KBa3Nb4O12 (P4/mmm), neutral missing Ba atom (site 3 of 3), 40-site supercell, all Δμ = 0 relative to the elemental phases / DFT (PBEsol) (remark: doubtful) / formation energy: 3.60 eV
LaNiAl4Ge2 (R-3m), neutral La vacancy, 32-atom cell, from the pure elements / AM05 (remark: doubtful: it includes the strain energy of another functional's geometry) / formation energy: 4.08 eV